Calculated properties

[PET-MAD-S 1.6 (machine-learned potential)] Sn3CGe2 (space group Cm): heat of formation = 0.44 eV/atom
[PET-OMat-S (machine-learned potential)] Ge6SnSe7 (space group I4/mmm, #139): heat of formation = -0.23 eV/atom
[PBE] Rb8GaNbO8 (space group C2/m, #12): heat of formation = -1.43 eV/atom
[PBE+U] Eu2Au2Cd (space group P4/mbm): heat of formation = -0.68 eV/atom
[LDA] ZnCdAl4O8 (space group F-43m, #216) (remark: doubtful: it includes the strain energy of another functional's geometry): heat of formation = -2.95 eV/atom
[PBEsol] ZrMoTi2Si4 (space group Pmmm, #47): heat of formation = -0.48 eV/atom
[PBE] Hf2Zr3Se10 (space group R-3m): heat of formation = -1.02 eV/atom
[PET-MAD-S 1.6 (machine-learned potential)] Ta4NbP5 (space group P-6m2, #187): heat of formation = -1.03 eV/atom